At the RPBE//r2SCAN+rVV10 level, the reaction Si2H6(g) → Si2H5* + H* (dissociative adsorption; Si2H5 goes to the Ge atom and H to the Si atom) at the two atoms of one dimer (bare Si and bare Ge) on clean Si(001)-2×1 (2.36 nm² cell) (remark: r2SCAN+rVV10 missed its lab check on barriers) shows an Ea from the adsorbed state of 0.34 eV, an ETS − E(separated reactants) of 0.45 eV, a barrier for the reverse reaction of 1.66 eV and an effective energy barrier (largest climb from any state to any later state on the path) of 0.45 eV.
According to vdW-DF2, HF adsorbed on Cu(100), with half a layer of Cl in fourfold hollows (c(2×2)) (molecular adsorbate, areal density 0.99 nm⁻²) (remark: not checked against measurements; may include a relaxation of the slab itself) has a ΔE_ads (negative means binding) of -0.18 eV.
At the RPBE//rev-vdW-DF2 level, the reaction IrO(cod)* → IrO* + cod* on Ir(111) (cod: 1,5-cyclooctadiene) (remark: this method puts whole depositions too far uphill) shows a reaction energy E_rxn, non-interacting separate adsorbates of 0.54 eV.
At the r2SCAN on HSE06 geometries level, the Sn_Si-V_O complex in quartz (silica) (space group P3_221) (charge -1, spin 1/2, about C1 symmetry, nucleus: Sn with 3 O at 2.02 to 2.04 Å, part of the defect and with the most spin) (remark: the isotropic part lacks core polarization) shows an a_iso(¹¹⁹Sn) of -8244 MHz and an A_dip(¹¹⁹Sn) (A∥ = A_iso + 2A_dip) of -215 MHz.
According to r2SCAN+rVV10, a surface O atom (bonded to 3 Ti; 0.9 Å below the surface's top heavy atom; one of 9 alike) of clean anatase TiO2(001) (remark: the real surface's full reconstruction is left out) has a smallest bonded O–Ti distance of 1.94 Å and a d_max(O–Ti) of 1.96 Å.
At the DFT-PBEsol level, perovskite CaTiO3 with 1 Si for Ti in 8 formula units (stress-free, space group P-1, pseudocubic axes a ≤ b ≤ c, single domain at 0 K and fixed strain) (remark: the same calculation in r2SCAN+rVV10 missed its lab check; functionals disagree over twofold along one direction; r2SCAN+rVV10 overestimates undoped CaTiO3's permittivity) shows a static relative permittivity εr (lowest principal value) of 197, a middle eigenvalue of the static dielectric tensor of 232 and an ε_static (largest eigenvalue) of 298.
According to CCSD(T)//ωB97X-D3(BJ), SeOF2 → SeOF + F (gas phase) (remark: not checked against measurements) has a bond dissociation energy D_0 of 3.77 eV.
According to rev-vdW-DF2, an ordered monolayer of the carboxylic acid C12H24O3 (R-COOH → RCOO* + H*, R = 11-hydroxyundecyl, H* on a surface anion) on bare (-111)-oriented monoclinic HfO2 surface (areal density 4.58 nm⁻², 2-molecule supercell) (remark: this kind of calculation missed its lab check; such tilts were far too large) has an average tilt of the tails away from the perpendicular to the surface of 42 degrees.